First-principles data

Be2NiLi (Fm-3m, #225)
functional: r2SCAN
ΔEf: -0.08 eV/atom

TiO5Se (P212121, #19)
functional: r2SCAN+rVV10
highest zone-centre vibrational wavenumber excluding the longitudinal-optical (LO) shift: 1026 cm⁻¹
dominant Raman peak position (700–1400 cm⁻¹ window): 951 cm⁻¹
Raman efficiency of the most intense line between 700 and 1400 cm⁻¹: 314.7 10⁻⁹ per cm and steradian
differential Raman cross-section per unit volume summed over all non-LO lines between 700 and 1400 cm⁻¹: 1273.7 10⁻⁹ per cm and steradian
area of the most intense Raman band in the 700–1400 cm⁻¹ range as a percentage of the full-spectrum area: 11 %

pyrite-type magnesium ditelluride
functional: phonons at Γ and the response to a field (r2SCAN+rVV10)
AMSET input static dielectric constant ε0: 12.4
ħω_po: 31 meV

WBa3O5Cl2 (Amm2, #38)
functional: r2SCAN+rVV10
frequency of the softest optical mode at the Brillouin-zone center: 70 cm⁻¹
highest zone-centre vibrational frequency including the LO shift: 978 cm⁻¹
mean infrared-active phonon frequency: 104 cm⁻¹

CaInAl (Pnma)
functional: r2SCAN
ΔEf: -0.43 eV/atom

HgBi2Pb2Te5 (P-3m1, #164)
functional: r2SCAN
total magnetic moment per atom: 0.00 μ_B/atom

K2PdBr3F (Amm2)
functional: HSE06
calculated band gap Eg: 2.40 eV

NiTb2AsP (P63/mmc, #194)
functional: r2SCAN
D_calc: 8.08 g/cc
formation energy ΔEcp relative to the most competing phases: 30 meV atom⁻¹
DOS(EF): 0.22 per eV per atom

CdSiP2O8 (C2/m, #12)
functional: r2SCAN
ΔEf: -2.37 eV/atom

PbRuK2H6 (Fm-3m, #225)
functional: r2SCAN+rVV10
average volume per atom: 13.0 Å3/atom

scandium oxyhydroxide (Pmn21, #31)
functional: G0W0 from r2SCAN
calculated smallest direct gap from G0W0 with spin-orbit coupling: 7.46 eV
calculated difference between the direct and fundamental band gaps (G0W0+SOC): 0.17 eV

sodium thioarsenite (P213, #198)
functional: r2SCAN+rVV10
ΔEf: -1.02 eV/atom

molybdenum disulfide (P63/mmc, #194)
functional: r2SCAN
conduction-band effective mass: 0.56 m_0
measured: MoS2 (P63/mmc): electron mass 0.85 m_e (approximate, electron-doped surface layer, density of order 1e13 cm-2, ARPES)

GaZnCa (P-6m2, #187), wavelength: 574, thickness: 10
functional: PBEsol, from the optical spectrum
free-carrier plasma energy: 5.52 eV

Na3VOS3 (Cmc21)
functional: r2SCAN+rVV10
ΔEf: -1.57 eV/atom

sodium hexathiohypodiphosphate (C2/m, #12), temperature: 300
functional: Boltzmann equation in PET-OMAD (on a structure that the potential relaxed and DFT didn't)
directionally averaged lattice contribution to the thermal conductivity at 300 K (MLFF + BTE): 0.90 W/(m·K)
MLIP-BTE lattice thermal conductivity κL in the best-conducting direction at 300 K: 1.10 W/(m·K)
MLIP-BTE phonon thermal conductivity at 300 K, minimised over all directions: 0.70 W/(m·K)
κL,max/κL,min at 300 K (MLIP, BTE): 1.54
orientation-averaged phonon thermal conductivity at 300 K excluding phonon-isotope scattering (BTE with MLIP force constants): 0.90 W/(m·K)
average phonon linewidth-to-frequency ratio at 300 K from the Boltzmann transport equation with a machine-learned interatomic potential: 5.9 %